Computed values

initially bare monoclinic ZrO2(-111), after adsorbing 0.8 HF per nm², 1.33 nm² cell by r2SCAN+rVV10 (remark: from a provisional projection) -> mean F-Zr ICOHP (added F bonded to 1 Zr) -4.51 eV, mean F-Zr bond order ICOBI (added F bonded to 1 Zr) 0.52